{"compound": "low-density a-InGaZnO4 (ρ = 5.24 g/cm³)", "system": "H atom (neighbours Ga at 1.64 Å (which has 4 O), Zn at 1.82 Å (3 O); nearest O at 2.73 and 2.80 Å) at an O vacancy holding two H (charge 0; as two H on metals; the missing O was bonded to 1 In, 1 Ga and 1 Zn; nearest metals Ga at 1.7 Å, Zn at 2.0 Å, In at 2.6 Å, Zn at 3.0 Å and In at 3.6 Å)", "method": "r²SCAN", "remark": "such values missed their lab check, which had only other elements; a learned potential made the glass; includes a lasting rearrangement of the glass", "C_Q (e²qQ/h) of ²H [MHz]": 0.070, "asymmetry parameter η of the electric field gradient tensor": 0.24}
{"compound": "bare (-111)-oriented monoclinic HfO2 surface", "system": "one impact of a neutral 25 eV Br atom, incidence along the normal, b = 1.69 Å to O at the top and b = 0.10 Å to Hf at depth 0.9 Å below the top, aimed 0.1 Å from the highest Hf atom, slab at 0 K", "method": "RPBE molecular dynamics", "remark": "not checked against measurements; one trajectory, not a mean", "reflected Br kinetic energy [eV]": 3.90, "E_out/Ein for reflected Br [%]": 15.6}
{"compound": "grain-boundary Hf in bcc Mo, S3 (111)[1-10] symmetric tilt boundary", "system": "1 solute atom per 0.69 nm²", "method": "GGA-PBEsol", "remark": "only its sign in r2SCAN was checked against measurements", "solute-induced change in the work of separation per solute atom in the Rice-Wang model, lowest-energy site on either fracture surface (negative = embrittling) [eV]": -0.32}
{"compound": "porous organosilicate glass (SiCOH) with a CH3:Si ratio of 2:3 (Si27C18O45H54 model)", "system": "reaction Si-O + H2S → Si-SH + H-O of one molecule with one Si-O bond, post-reaction configuration for one bond chosen for a low-lying saddle point, originally 1.63 Å long, with target Si attached to 3 O and 1 C and departing O to 2 Si at 144° relative to the bond", "method": "r2SCAN+rVV10", "remark": "the glass is a bond-switching model", "Si···O separation of the attacked centre and the leaving atom [Å]": 3.83, "Si···S separation of the attacked centre and the guest molecule's S [Å]": 2.16, "distance d(S–H) between the molecule's S and the H being transferred [Å]": 2.29, "distance between the leaving-group oxygen and the transferring hydrogen [Å]": 0.97}
{"compound": "a-Ga-Zn-O (cation ratio Ga:Zn = 2:1)", "system": "Zn atom (bonded to 4 O; 3.47 Å from the defect) at an O vacancy holding one H (charge +1; as H on metal; the missing O was bonded to 2 Ga and 1 Zn; nearest metals Ga at 1.9 Å, Zn at 2.0 Å, Ga at 2.5 Å, Ga at 2.5 Å and Zn at 3.5 Å)", "method": "HSE06 on r2SCAN geometries", "remark": "such values missed their lab check; a learned potential made the glass; includes a lasting rearrangement of the glass", "C_Q(⁶⁷Zn) [MHz]": -23.2}
{"compound": "Al vacancy near the interface of pseudomorphic Al0.25Ga0.75N on GaN(0001)", "system": "Ga-polar (0001) GaN/Al0.25Ga0.75N interface 1, 4.2 Å into the Al0.25Ga0.75N, site with 4 N bonds", "method": "TASK", "remark": "one site in one model; the defect moves or rebonds away from this site; the same calculation in HSE06 missed its lab check", "defect transition level (+3/+2) above EV of GaN [eV]": 0.64}
{"compound": "amorphous Ga-Zn oxide (Ga:Zn = 1:5)", "system": "Zn atom (bonded to 5 O at 1.98 to 2.16 Å), defect-free, quenched sample 5", "method": "LAK on r2SCAN geometries", "remark": "such values missed their lab check; a learned potential made the glass", "C_Q(⁶⁷Zn) [MHz]": 28.9}
{"compound": "rutile GeO2", "space_group": "P4_2/mnm", "system": "(F(O)–Ga(Ge)) defect complex, lowest-energy configuration for each charge state", "method": "DD-r2SCAN", "remark": "not checked against measurements", "lowest principal elastic dipole moment at charge 0 (positive sign: defect expands the lattice) [eV]": 2.1, "median of the three elastic dipole tensor eigenvalues for the defect with charge 0 (positive when the crystal tends to expand) [eV]": 6.9, "P1 in the 0 charge state (elastic dipole principal values ordered P1 ≥ P2 ≥ P3, positive for dilatation of the crystal) [eV]": 9.6}